DFT results

Crystal & Symmetry & Method & Imaginary dielectric function ε$_{2}$ (interband only) at 0.5 eV & Imaginary dielectric function ε$_{2}$ (interband only) at 0.75 eV & Imaginary dielectric function ε$_{2}$ (interband only) at 1 eV & Imaginary dielectric function ε$_{2}$ (interband only) at 1.25 eV & Imaginary dielectric function ε$_{2}$ (interband only) at 1.5 eV & Imaginary dielectric function ε$_{2}$ (interband only) at 2 eV \\
\hline
La$_{4}$NiBi$_{2}$ & I4/mmm, no. 139 & r2SCAN+rVV10 & 50 & 28 & 22 & 13 & 9.1 & 13 \\